DFT results

1. amorphous gallium zinc oxide with an atomic Ga:Zn ratio of 2:1, Ga atom (bonded to 4 O; 3.55 Å from the defect) (the lower in coupling of 2 such) at an O vacancy holding two H (charge +2; as one H on metal and a hydroxyl; the missing O was bonded to 3 Ga; nearest metals Ga at 1.6 Å, Ga at 2.0 Å, Ga at 2.3 Å, Zn at 3.1 Å and Ga at 3.2 Å): r2SCAN (remark: such values missed their lab check; a learned potential made the glass) C_Q(⁷¹Ga) -20.7 MHz, quadrupolar asymmetry parameter ηQ 0.30
2. amorphous In-Ga-Zn oxide (In:Ga:Zn = 2:2:1), Ga atom (bonded to 5 O at 1.87 to 2.12 Å), defect-free, quenched sample 6: HSE06 on r2SCAN geometries (remark: such values missed their lab check; a learned potential made the glass) C_Q(⁷¹Ga) 16.6 MHz
3. amorphous oxide with a metal composition of In:Ga:Zn = 2:1:2, Ga atom (bonded to 6 O; 3.96 Å from the defect) at an O vacancy (charge 0; the missing O was bonded to 1 In and 2 Ga; nearest metals Ga at 1.2 Å, In at 1.9 Å, Ga at 2.1 Å, Ga at 3.3 Å and Zn at 3.4 Å): r2SCAN (remark: such values missed their lab check; a learned potential made the glass; it may ionize in a larger cell) C_Q(⁷¹Ga) 12.2 MHz, quadrupolar asymmetry parameter ηQ 0.20
4. a-InGaZnO4 obtained at a quenching rate of 3 K ps⁻¹, Ga atom (bonded to 4 O; 3.54 Å from the defect) at an O vacancy (charge 0; the missing O was bonded to 3 In and 1 Zn; nearest metals Zn at 1.7 Å, In at 1.8 Å, In at 2.6 Å, In at 3.1 Å and In at 3.3 Å): LAK on r2SCAN geometries (remark: such values missed their lab check; a learned potential made the glass; the sign means little, as η is near 1) C_Q(⁷¹Ga) -11.0 MHz
5. amorphous Ga2O3, Ga atom (bonded to 4 O; to 5 O without the defect; 2.43 Å from the defect) at interstitial H (charge +1; as a hydroxyl; nearest metals Ga at 2.4 Å, Ga at 2.5 Å, Ga at 2.6 Å, Ga at 2.7 Å and Ga at 3.2 Å): r2SCAN (remark: such values missed their lab check; a learned potential made the glass) C_Q(⁷¹Ga) 12.4 MHz, quadrupolar asymmetry parameter ηQ 0.45
6. amorphous In-Ga oxide (In:Ga = 1:2), Ga atom (bonded to 5 O; 3.52 Å from the defect) at interstitial H (charge +1; as a hydroxyl; nearest metals Ga at 2.5 Å, Ga at 2.5 Å, Ga at 2.7 Å, Ga at 3.3 Å and Ga at 3.5 Å): r2SCAN (remark: such values missed their lab check; a learned potential made the glass; the sign means little, as η is near 1) C_Q(⁷¹Ga) 22.6 MHz, quadrupolar asymmetry parameter ηQ 0.92
7. amorphous oxide with a metal composition of In:Ga:Zn = 4:2:3, Ga atom (bonded to 5 O at 1.86 to 2.13 Å), defect-free, quenched sample 6: HSE06 on r2SCAN geometries (remark: such values missed their lab check; a learned potential made the glass) C_Q(⁷¹Ga) -19.4 MHz
8. amorphous oxide with a metal composition of In:Ga:Zn = 1:3:2, Ga atom (neighbours O at 1.80, 1.82 and 1.85 Å; H at 1.67 Å; nearest metal Ga at 2.83 Å; 1.67 Å from the defect) at an O vacancy holding one H (charge +1; as H on metal; the missing O was bonded to 2 Ga and 1 Zn; nearest metals Ga at 2.0 Å, Ga at 2.0 Å, Zn at 2.9 Å, Ga at 3.2 Å and Ga at 3.3 Å): LAK on r2SCAN geometries (remark: such values missed their lab check; a learned potential made the glass) C_Q(⁷¹Ga) 15.1 MHz, quadrupolar asymmetry parameter ηQ 0.86
9. amorphous oxide with a metal composition of In:Ga:Zn = 1:2:1, Ga atom (bonded to 5 O; 3.27 Å from the defect) at an O vacancy (charge +2; the missing O was bonded to 2 Ga and 1 Zn; nearest metals Zn at 2.1 Å, Ga at 2.7 Å, Ga at 2.9 Å, Ga at 3.3 Å and Ga at 3.3 Å): HSE06 on r2SCAN geometries (remark: such values missed their lab check; a learned potential made the glass; includes a lasting rearrangement of the glass) C_Q(⁷¹Ga) 11.2 MHz
10. amorphous In-Ga-Zn oxide (In:Ga:Zn = 1:1:4), Ga atom (bonded to 4 O; 3.88 Å from the defect) at an O vacancy holding two H (charge +2; as one H on metal and a hydroxyl; the missing O was bonded to 4 Zn; nearest metals Zn at 2.0 Å, Zn at 2.3 Å, Zn at 2.3 Å, Zn at 2.3 Å and Zn at 3.5 Å): r2SCAN (remark: such values missed their lab check; a learned potential made the glass) C_Q(⁷¹Ga) -20.4 MHz, quadrupolar asymmetry parameter ηQ 0.84
11. amorphous oxide with a metal composition of In:Ga:Zn = 2:1:1, Ga atom (bonded to 4 O at 1.81 to 1.92 Å) (the higher in coupling of 2 such), defect-free, quenched sample 5: r2SCAN (remark: such values missed their lab check; a learned potential made the glass) C_Q(⁷¹Ga) 14.8 MHz, quadrupolar asymmetry parameter ηQ 0.77
12. amorphous indium gallium oxide with an atomic In:Ga ratio of 1:5, Ga atom (bonded to 4 O; 3.92 Å from the defect) at an O vacancy holding one H (charge -1; as H on metal; the missing O was bonded to 3 Ga; nearest metals Ga at 1.6 Å, In at 1.8 Å, Ga at 2.1 Å, Ga at 3.1 Å and Ga at 3.4 Å): LAK on r2SCAN geometries (remark: such values missed their lab check; a learned potential made the glass; metals trap two of the electrons, and in HSE06 such forms are almost never as stable as charge +1) C_Q(⁷¹Ga) 9.3 MHz
13. amorphous gallium zinc oxide with an atomic Ga:Zn ratio of 5:1, Ga atom (bonded to 5 O at 1.87 to 2.16 Å), defect-free, quenched sample 1: r2SCAN (remark: such values missed their lab check; a learned potential made the glass) C_Q(⁷¹Ga) 15.7 MHz, quadrupolar asymmetry parameter ηQ 0.46
14. amorphous gallium zinc oxide with an atomic Ga:Zn ratio of 1:1, Ga atom (bonded to 4 O at 1.84 to 1.89 Å) (the lower in coupling of 2 such), defect-free, quenched sample 2: HSE06 on r2SCAN geometries (remark: such values missed their lab check; a learned potential made the glass) C_Q(⁷¹Ga) -17.3 MHz
15. amorphous indium gallium oxide with an atomic In:Ga ratio of 3:1, Ga atom (bonded to 4 O; 3.90 Å from the defect) at an O vacancy holding one H (charge -1; as H on metal; the missing O was bonded to 3 In and 1 Ga; nearest metals Ga at 1.3 Å, In at 1.7 Å, In at 2.6 Å, In at 2.6 Å and In at 3.7 Å): HSE06 on r2SCAN geometries (remark: such values missed their lab check; a learned potential made the glass; metals trap two of the electrons, and in HSE06 such forms are almost never as stable as charge +1) C_Q(⁷¹Ga) -14.8 MHz
16. amorphous oxide with a metal composition of In:Ga:Zn = 1:3:6, Ga atom (bonded to 4 O at 1.80 to 1.94 Å), defect-free, quenched sample 1: r2SCAN with semicore states (remark: such values missed their lab check; a learned potential made the glass) C_Q(⁷¹Ga) 28.9 MHz